Computed values

We ran DFT (r2SCAN) on the (100) surface of GaPO4 (I-4) and found that its surface energy per unit area is 1.01 J/m2.
We ran HSE06, of the electrons alone, at long wavelengths on double perovskite Ca$_3$TeO$_6$ and found that its optical anisotropy Δn is 0.018 and its refractive index is 1.809.